Calculated properties

With DFT (PBE), we obtain for RuCo7 (space group Amm2) (+2% uniaxial strain along [010], other dimensions held) an average nearest-neighbor distance ⟨d<sub>NN</sub>⟩ of 2.484 Å, a shortest bond length from Ru to its first coordination sphere of 2.530 Å and a distance from Ru to its farthest first-shell neighbor of 2.574 Å. Calculations on GeSi<sub>2</sub>C<sub>3</sub> (space group I-4m2, no. 119) (keeping the PbSi<sub>2</sub>C<sub>3</sub> lattice) with DFT (PBEsol) yield an average nearest-neighbor distance ⟨d<sub>NN</sub>⟩ of 1.999 Å and an average of the 4 shortest interatomic distances from the Ge site of 2.059 Å. Calculations on VTi2ZrN4 (space group P2/m) (+2% biaxial strain in the (010) plane, other dimensions held) with DFT (PBEsol) yield an average nearest-neighbor distance ⟨d<sub>NN</sub>⟩ of 2.139 Å, a shortest bond length from Ti to its first coordination sphere of 2.105 Å and a distance from Ti to its farthest first-shell neighbor of 2.174 Å. With PBE+D3(BJ), we obtain for VHfTaSe<sub>6</sub> (space group P3m1, no. 156) (+3% equibiaxial strain in (0001), other strain components zero) an average nearest-neighbor distance ⟨d<sub>NN</sub>⟩ of 2.608 Å, a shortest bond length from Se to its first coordination sphere of 2.540 Å and a distance from Se to its farthest first-shell neighbor of 2.656 Å. With DFT (PBEsol), we obtain for Ni<sub>6</sub>SbTe<sub>2</sub> (space group I4mm, no. 107) (under +1.12% shear between [001] and [100]) an average nearest-neighbor distance ⟨d<sub>NN</sub>⟩ of 2.516 Å, a shortest bond length from Te to its first coordination sphere of 2.462 Å and a distance from Te to its farthest first-shell neighbor of 2.665 Å. With DFT (PBE), we obtain for In3PSb2 (space group I4/mmm) (+1.6% uniaxial strain along [001], other dimensions held) an average nearest-neighbor distance ⟨d<sub>NN</sub>⟩ of 2.854 Å, a shortest bond length from P to its first coordination sphere of 2.711 Å and a distance from P to its farthest first-shell neighbor of 2.980 Å. Calculations on MnFe<sub>2</sub>Ni<sub>3</sub> (space group Pmma, no. 51) (+1.5% [001] uniaxial strain, lateral dimensions fixed) with DFT (PBE) yield an average nearest-neighbor distance ⟨d<sub>NN</sub>⟩ of 2.519 Å, a shortest bond length from Mn to its first coordination sphere of 2.523 Å and a distance from Mn to its farthest first-shell neighbor of 2.553 Å. With DFT (PBEsol), we obtain for Pb3CdSeTe3 (space group Amm2) (+1.2% shear strain between [010] and [100]) an average nearest-neighbor distance ⟨d<sub>NN</sub>⟩ of 2.914 Å, a shortest bond length from Te to its first coordination sphere of 2.881 Å and a distance from Te to its farthest first-shell neighbor of 3.393 Å. With DFT (LDA), we obtain for δ-MoN (space group P63mc) (+2.25% biaxial strain in the (0001) plane, other dimensions held) an average nearest-neighbor distance ⟨d<sub>NN</sub>⟩ of 2.139 Å, a shortest bond length from N to its first coordination sphere of 2.127 Å and a distance from N to its farthest first-shell neighbor of 2.222 Å. Calculations on Si<sub>2</sub>CO<sub>6</sub> (space group C2, no. 5) (-1.5% equibiaxial strain in (001), other strain components zero) with DFT (LDA) yield an average nearest-neighbor distance ⟨d<sub>NN</sub>⟩ of 1.476 Å, a shortest bond length from O to its first coordination sphere of 1.373 Å and a distance from O to its farthest first-shell neighbor of 1.606 Å. Calculations on TiPdSi (space group F222, no. 22) (keeping the TiGeSi lattice) with DFT (PBE) yield an average nearest-neighbor distance ⟨d<sub>NN</sub>⟩ of 2.591 Å and an average of the 10 shortest interatomic distances from the Pd site of 2.750 Å. With DFT (PBE), we obtain for Sr2PbSnO6 (space group Fm-3m, cubic) (at the lattice parameters of Sr2RuSnO6) an average nearest-neighbor distance ⟨d<sub>NN</sub>⟩ of 2.167 Å and an average of the 6 shortest interatomic distances from the Pb site of 2.062 Å. With DFT (PBE), we obtain for TiPd6Ge3Si3 (space group P3m1) (on the lattice of TiCo6Ge3Si3) an average nearest-neighbor distance ⟨d<sub>NN</sub>⟩ of 2.378 Å and an average of the 10 shortest interatomic distances from the Pd site of 2.456 Å. With DFT (PBEsol), we obtain for a sheet of HfPtS4 (+0.5% biaxial strain in its plane) an average nearest-neighbor distance ⟨d<sub>NN</sub>⟩ of 2.431 Å, a thickness between the outermost atoms of 2.939 Å, a shortest bond length from Hf to its first coordination sphere of 2.536 Å and a distance from Hf to its farthest first-shell neighbor of 2.542 Å. Calculations on trigonal platinum dibismuthide (space group P31m, no. 157) (-3% equibiaxial strain in (0001), other strain components zero) with DFT (PBE) yield an average nearest-neighbor distance ⟨d<sub>NN</sub>⟩ of 2.811 Å, a shortest bond length from Pt to its first coordination sphere of 2.780 Å and a distance from Pt to its farthest first-shell neighbor of 2.907 Å. Calculations on SnGe2Si5 (space group P3m1) (+1.6% biaxial strain in the (0001) plane, other dimensions held) with DFT (r2SCAN) yield an average nearest-neighbor distance ⟨d<sub>NN</sub>⟩ of 2.424 Å, a shortest bond length from Ge to its first coordination sphere of 2.448 Å and a distance from Ge to its farthest first-shell neighbor of 2.554 Å. With DFT (r2SCAN), we obtain for CLLB (space group Fm-3m, no. 225) (keeping the Cs<sub>2</sub>LiLaCl<sub>6</sub> lattice) an average nearest-neighbor distance ⟨d<sub>NN</sub>⟩ of 2.815 Å and an average of the 2 shortest interatomic distances from the Br site of 2.682 Å. With DFT (PBEsol), we obtain for CoNiIn<sub>2</sub> (space group P4/mmm, no. 123) (-2.4% equibiaxial strain in (001), other strain components zero) an average nearest-neighbor distance ⟨d<sub>NN</sub>⟩ of 2.632 Å, a shortest bond length from In to its first coordination sphere of 2.629 Å and a distance from In to its farthest first-shell neighbor of 2.639 Å. Calculations on ordered W<sub>0.25</sub>Mo<sub>0.75</sub>N (space group Fmm2, no. 42) (+1.6% [010] uniaxial strain, lateral dimensions fixed) with DFT (PBEsol) yield an average nearest-neighbor distance ⟨d<sub>NN</sub>⟩ of 2.162 Å, a shortest bond length from Mo to its first coordination sphere of 2.161 Å and a distance from Mo to its farthest first-shell neighbor of 2.212 Å. Calculations on AuCu2Bi3 (space group P-3m1) (on the lattice of AuCu2Sn3) with DFT (PBEsol) yield an average nearest-neighbor distance ⟨d<sub>NN</sub>⟩ of 2.628 Å and an average of the 6 shortest interatomic distances from the Bi site of 2.744 Å. Calculations on a 2D form of ordered AlSe<sub>0.5</sub>S<sub>0.5</sub> (strained -1.5% along both in-plane axes) with DFT (PBEsol) yield an average nearest-neighbor distance ⟨d<sub>NN</sub>⟩ of 2.367 Å, a thickness between the outermost atoms of 4.898 Å, a shortest bond length from S to its first coordination sphere of 2.323 Å and a distance from S to its farthest first-shell neighbor of 2.323 Å. With DFT (PBE), we obtain for Ti2HgC2 (space group P4mm) (+1.5% uniaxial strain along [110], other dimensions held) an average nearest-neighbor distance ⟨d<sub>NN</sub>⟩ of 2.117 Å, a shortest bond length from Hg to its first coordination sphere of 2.242 Å and a distance from Hg to its farthest first-shell neighbor of 2.242 Å. With DFT (PBEsol), we obtain for defect chalcopyrite HgAl<sub>2</sub>Se<sub>4</sub> (+3% equibiaxial strain in (110), other strain components zero) an average nearest-neighbor distance ⟨d<sub>NN</sub>⟩ of 2.461 Å, a shortest bond length from Se to its first coordination sphere of 2.422 Å and a distance from Se to its farthest first-shell neighbor of 2.698 Å. With DFT (PBEsol), we obtain for CaMgGe (space group F-43m, no. 216) (-3% equibiaxial strain in (111), other strain components zero) an average nearest-neighbor distance ⟨d<sub>NN</sub>⟩ of 2.829 Å, a shortest bond length from Mg to its first coordination sphere of 2.823 Å and a distance from Mg to its farthest first-shell neighbor of 2.924 Å. With DFT (PBEsol), we obtain for β-sodium disulfide (+3% equibiaxial strain in (11-20), other strain components zero) an average nearest-neighbor distance ⟨d<sub>NN</sub>⟩ of 2.534 Å, a shortest bond length from S to its first coordination sphere of 2.161 Å and a distance from S to its farthest first-shell neighbor of 2.161 Å. With DFT (PBEsol), we obtain for Co<sub>3</sub>In<sub>2</sub>S<sub>2</sub> (space group R-3m, no. 166) (under +1.5% shear between [0001] and [11-20]) an average nearest-neighbor distance ⟨d<sub>NN</sub>⟩ of 2.281 Å, a shortest bond length from In to its first coordination sphere of 2.620 Å and a distance from In to its farthest first-shell neighbor of 2.711 Å. With DFT (PBEsol), we obtain for In2GaP3 (space group Imm2) (+1.12% shear strain between [010] and [100]) an average nearest-neighbor distance ⟨d<sub>NN</sub>⟩ of 2.419 Å, a shortest bond length from In to its first coordination sphere of 2.526 Å and a distance from In to its farthest first-shell neighbor of 2.542 Å. With DFT (PBEsol), we obtain for PbSnSeTe (space group R3m, no. 160) (-3.6% equibiaxial strain in (0001), other strain components zero) an average nearest-neighbor distance ⟨d<sub>NN</sub>⟩ of 2.970 Å, a shortest bond length from Pb to its first coordination sphere of 3.002 Å and a distance from Pb to its farthest first-shell neighbor of 3.126 Å. Calculations on ordered AgTa<sub>0.5</sub>Nb<sub>0.5</sub>O<sub>3</sub> (space group R-3, no. 148) (+2% [0001] uniaxial strain, lateral dimensions fixed) with DFT (PBEsol) yield an average nearest-neighbor distance ⟨d<sub>NN</sub>⟩ of 2.075 Å, a shortest bond length from Ag to its first coordination sphere of 2.367 Å and a distance from Ag to its farthest first-shell neighbor of 2.367 Å. Calculations on a 2D form of Mg<sub>3</sub>CuCl<sub>8</sub> (strained +0.8% along both in-plane axes) with DFT (PBE) yield an average nearest-neighbor distance ⟨d<sub>NN</sub>⟩ of 2.466 Å, a thickness between the outermost atoms of 2.780 Å, a shortest bond length from Mg to its first coordination sphere of 2.493 Å and a distance from Mg to its farthest first-shell neighbor of 2.561 Å. With DFT (PBE), we obtain for Hf<sub>5</sub>CN<sub>4</sub> (space group I4/mmm, no. 139) (-4.5% [110] uniaxial strain, lateral dimensions fixed) an average nearest-neighbor distance ⟨d<sub>NN</sub>⟩ of 2.174 Å, a shortest bond length from N to its first coordination sphere of 2.174 Å and a distance from N to its farthest first-shell neighbor of 2.316 Å. With DFT (PBEsol), we obtain for ScPt (space group Pm-3m, no. 221) (keeping the ScRu lattice) an average nearest-neighbor distance ⟨d<sub>NN</sub>⟩ of 2.745 Å and an average of the 8 shortest interatomic distances from the Pt site of 2.745 Å.